First-principles data

Crystal; Symmetry; Case; Functional; Remark; Result
PdIn; Pm-3m; Sn substituting for Pd, 1 in 16; PET-OMat-S (machine-learned potential); -; energy of substitution 2.02 eV
BaCaO2; Pnma, no. 62; Y dopant on a Ba site (Y_Ba), on 1 of 8 sublattice sites; PBEsol; doubtful: the moment doesn't fit the electron count, so bands are partly filled on this k-mesh; "net spin magnetization integrated over the cell 0.649 μ_B; max. atomic spin moment m_s 0.034 μ_B"